First-principles data

GFN1-xTB (tight binding) gives WTi2S2Se4 (P3m1) (-3% biaxial strain parallel to (0001), zero out-of-plane strain) (remark: doubtful: it relaxed to a cell whose proportions differ from the given one's by over 8%) an energy relative to the unstrained cell of 16.66 meV/atom and a mean in-plane stress, positive in tension of -5.137 GPa.
SOGGA11 gives Hg2Cd3Se4Te (Imm2) (-1% biaxial strain in the (100) plane) an energy relative to the unstrained cell of 1.764 meV/atom and a mean in-plane stress, positive in tension of -0.661 GPa.
CHGNet 0.3.0 (machine-learned potential) gives MgCu2SiSe4 (Pmn21) (uniaxial strain ε = +1% along [010]) an energy relative to the unstrained cell of 0.152 meV/atom and a uniaxial stress, positive in tension of 0.212 GPa.
PBEsol predicts that the magnesium tin selenide Mg2SnSe4 (Fd-3m) ((001) biaxial strain, ε = +0.8%) has an energy relative to the unstrained cell of 0.491 meV/atom and a mean in-plane stress, positive in tension of 0.445 GPa.
CHGNet 0.3.0 (machine-learned potential) predicts that the U-Co compound UCo3 (R-3m) ((0001) biaxial strain, ε = +4.5%) has an energy relative to the unstrained cell of 29.74 meV/atom and a mean in-plane stress, positive in tension of 7.370 GPa.
MACE-MPA-0 (machine-learned potential) gives CaNaAuGeS4 (C2) (-4.5% biaxial strain parallel to (010), zero out-of-plane strain) an energy relative to the unstrained cell of 28.61 meV/atom and a mean in-plane stress, positive in tension of -4.780 GPa.
GFN1-xTB (tight binding) gives the Rh-Ag compound Rh7Ag (Fm-3m) ((001) biaxial strain, ε = +1.2%) an energy relative to the unstrained cell of 3.313 meV/atom and a mean in-plane stress, positive in tension of 2.552 GPa.
SevenNet-l3i5 (machine-learned potential) gives the Hf-Co-Ni compound Hf2Co3Ni4 (C2/m) ((010) biaxial strain, ε = -0.8%) an energy relative to the unstrained cell of 1.430 meV/atom and a mean in-plane stress, positive in tension of -2.232 GPa.
GFN1-xTB (tight binding) predicts that wurtzite InP (P63mc) (under +2.25% shear between [0001] and [1-100]) has an energy relative to the unstrained cell of 0.851 meV/atom and a shear stress of 0.454 GPa.
rev-vdW-DF2 predicts that In2Ga4Te5Se (Cm) ((010) biaxial strain, ε = +3%) has an energy relative to the unstrained cell of 7.135 meV/atom and a mean in-plane stress, positive in tension of 1.198 GPa.
rVV10 gives C18H4Cl4As4S4 (P-1) (uniaxial strain ε = +1.5% along [001]) an energy relative to the unstrained cell of 0.315 meV/atom and a uniaxial stress, positive in tension of 0.427 GPa.
r2SCAN gives the cesium copper fluoride CsCuF6 (R-3) ((10-10) biaxial strain, ε = +0.5%) an energy relative to the unstrained cell of 0.086 meV/atom and a mean in-plane stress, positive in tension of 0.199 GPa.